optB88-vdW//r2SCAN+rVV10 run on a-HfO2 slab with 6.7 surface OH per nm², reaction SiMe2(NMe2)2 → SiMe2(NMe2)* + NMe2* (SiMe2(NMe2)2 = bis(dimethylamino)dimethylsilane), 1.19 nm² cell (remark: not checked against measurements; one patch of a glass that a learned potential made; other bonds change too) finished: ΔEr for forming the adsorbed products from the non-interacting reactants, with the surface annealed = -0.76 eV